{"formula": "Σ9 (221)[1-10] symmetric tilt grain boundary in fluorite CoSi2 with Co at the Si site", "case": "0.79 solute atoms per nm²", "xc": "r2SCAN", "remark": "a lower, rearranged form isn't counted", "minimum Co-Si distance [Å]": 2.31, "shortest Co–Co interatomic distance [Å]": 2.61, "Bader charge on the cobalt solute [e]": 0.05, "GB expansion along the plane normal, referenced to the clean GB [Å]": -0.03}